Simulation summary

We ran DFT (r2SCAN) on an O atom (bonded to 4 Ga; 3.16 Å from the defect) at an O vacancy holding one H (charge +1; as H on metal; the missing O was bonded to 3 Ga; nearest metals Ga at 1.7 Å, Ga at 1.9 Å, Ga at 2.1 Å, Ga at 3.3 Å and Ga at 3.4 Å) in amorphous Ga₂O₃ (remark: not checked against measurements; a learned potential made the glass; without the cell's charged background, about 0.2 eV higher per unit of positive charge; with the core hole its sign may differ) and found that its initial-state O 1s binding energy relative to the average for oxygen in the defect-free film is 0.62 eV and its initial-state ΔBE(O 1s) vs. the same atom without the defect is 0.32 eV.

We ran DFT (r2SCAN) on an In atom (bonded to 5 O and 1 H; to 5 O without the defect; 1.87 Å from the defect) at interstitial H (charge -1; as H on metal; nearest metals Zn at 1.7 Å, In at 1.9 Å, Zn at 2.6 Å, Ga at 2.8 Å and Ga at 3.0 Å) in a-InGaZnO₄ cooled at a rate of 270 × 10¹² K/s (remark: not checked against measurements; a learned potential made the glass; usually not the lowest form at this charge; without the cell's charged background, about 0.2 eV higher per unit of positive charge; with the core hole its sign may differ) and found that its initial-state In 1s binding energy relative to the average for indium in the defect-free film is -0.44 eV and its initial-state ΔBE(In 1s) vs. the same atom without the defect is -0.48 eV.

When gaseous SnCl(OH)3⁻ (doublet, anion of: chlorotrihydroxotin) is calculated with ωB97X-D3(BJ), the zero-point energy is 1.102 eV, the harmonic wavenumber of the lowest-frequency vibration is 84 1/cm and the highest harmonic frequency ω_max is 3879 1/cm.

We ran DFT (r2SCAN) on the hcp Ru(0001)/MnP-type PdSi(010) interface (stacking from bottom to top, 16:3 coincidence cell, strain ≤ 1.6%, close-packed rows rotated by 9° from one crystal to the next) (remark: an idealized interface; a lower structure may exist) and found that its net Bader charge per unit area of the lower Ru is -2.0 e/nm² and its areal net Bader charge of the upper PdSi is 2.0 e/nm².

When N at an interstitial site (Nᵢ) in ordered Hf₀.₅Zr₀.₅O₂ (Pc, monoclinic) (polar orthorhombic phase, Hf and Zr in alternate (001) planes, charge -2, spin 1/2, about C1 symmetry, nucleus: Zr with 1 N at 2.11 Å and 7 O at 2.14 to 2.61 Å, 2.11 Å from the atom with the most spin) is calculated with DD-PBE0 on HSE06 geometries (remark: this charge is never the stable one), the e²qQ/h (⁹¹Zr) is 39.8 MHz and the local spin population from Voronoi analysis is -0.004 electrons.

We ran rev-vdW-DF2 on HCO adsorbed on Rh(111) already carrying 7.9 O adatoms per square nanometre (in-plane cell area 1.01 nm²) (remark: this method missed its lab check on clean surfaces; the layer rearranges into a higher form than its reference, and a lower one may exist; an adsorbed state may be short-lived; the search may have missed a lower arrangement of the layer) and found that its ΔE_ads relative to the clean surface (positive = weaker adsorption) is 0.95 eV.

When an isolated neutral Nb–Cs atom pair (most stable electronic state found within the spin-unrestricted approach) is calculated with scalar-relativistic r2SCAN, the N↑ − N↓ at 1.4 Å separation is 4, the N↑ − N↓ at 1.5 Å separation is 4, the N↑ − N↓ at 1.6 Å separation is 4, the N↑ − N↓ at 1.8 Å separation is 4, the N↑ − N↓ at 2 Å separation is 4 and the N↑ − N↓ at 2.2 Å separation is 6.

When (Hf, C)-codoped rock-salt AlN with 4.17% of the cations replaced by Hf and 4.17% of the anions by C (fully relaxed Al₄₆Hf₂C₂N₄₆ supercell, one special quasi-random structure) is calculated with DFT (r2SCAN) (remark: not checked against measurements), the cell parameter a is 4.080 Å.

We ran optB88-vdW//rev-vdW-DF2 on FeB-type titanium monosilicide and found that its ΔEf is -0.70 eV per atom. As measured, it has a formation enthalpy of -39.2 kcal/mol (298 K).

When the reaction [C6H12BO2]* + MoCl5 → Cl* + [C6H12BO2]MoCl4* at a full inhibitor layer of pinacolborane (bound by HBpin → BC6H12O2* + ½ H2; 2.6 per nm²) on clean Mo(110) (lateral cell area 1.54 nm², under 10 Pa of gas) is calculated with transition-state theory on rev-vdW-DF2//r2SCAN+rVV10 (remark: not checked against measurements; each molecule is taken to wait as the bound ion; from a constrained structure, not a true saddle; the adsorbed precursor is ionized, so this holds only at about one per cell; the final products' energy is unknown; with estimated vibrations), the log10 of the site-normalized net reaction rate in s⁻¹ at 250 °C, with competing channels neglected is -23.8, the log10 of the site-normalized net reaction rate in s⁻¹ at 400 °C, with competing channels neglected is -16.4 and the log10 of the site-normalized net reaction rate in s⁻¹ at 550 °C, with competing channels neglected is -13.4.

When one additional O atom incorporated in an amorphous Ta₅₀N₃₂O₁₈ matrix (single cell, highest saddle point on the lowest-barrier percolation path, Ta neighbors at 1.94, 2.01 and 2.10 Å, no ZPE correction) is calculated with PBEsol on rescaled r2SCAN geometries (remark: not checked against measurements; exchange with the host's own atoms wasn't searched, and may be easier; for H in metallic glasses such barriers are mostly above the measured ones; a learned potential made the glass), the permeability activation energy EΦ per atom referenced to ³O₂(g) is -1.14 eV and the diffusion activation energy is 2.55 eV.

We ran DFT-LDA on polar orthorhombic (Pca21) ZrO₂ with Ba on 3.12% of the cation sites and compensating vacancies on 1.56% of the O sites ((001)-oriented film, ε = -2% (biaxial), one Zr₃₁BaO₆₃ special quasirandom structure, monodomain, x1 along the long cell axis, x3 along P referenced to fluorite) (remark: not checked against measurements) and found that its elastic stiffness constant C11 is 429 GPa, its elastic stiffness constant C22 is 354 GPa, its elastic stiffness constant C33 is 376 GPa, its elastic stiffness constant C23 is 134 GPa, its elastic stiffness constant C13 is 141 GPa and its elastic stiffness constant C12 is 193 GPa.

We ran rev-vdW-DF2 on the reaction Al(CH3O)I2* → AlI2* + CH3O* on Al-terminated Al3Ta(110) (remark: this method puts whole depositions too far uphill) and found that its surface reaction energy ΔE, each adsorbate in its own cell is 0.72 eV.

We ran ωB97M-V//ωB97X-D3(BJ) on gaseous AlCl(NH2) (name: amidochloroaluminium) and found that its positive-ion energy change on relaxing from the neutral's geometry is -1.03 eV and its E(anion//anion) − E(anion//neutral) is -0.43 eV.

When a Cl atom (bonded to Si of the surface) of the adsorbed product of the step SiMe3Cl → SiMe3* + Cl* on bare Si(100), with buckled dimers (p(2×2)) (coverage 0.85 per nm²) is calculated with HSE06 ΔSCF on r2SCAN+rVV10 geometries (remark: its lab check passed, but had no case like this; the product may have lower forms), the Cl 2p3/2 binding energy (referenced to the vacuum level of the adsorbate-free surface, calibrated to one measured line) is 203.99 eV.

We ran r2SCAN-D4/SMD//B3LYP-D4 on the aqueous reaction H2O2 + Si(OH)3(OSiH3) → Si(OH)3(OOH) + SiH3(OH) (undissociated molecules at 1 mol/L in pure water, no explicit solvent) (remark: checked against only a few measurements) and found that its Gibbs free energy change for the reaction at 25 °C is 25.7 kJ mol⁻¹.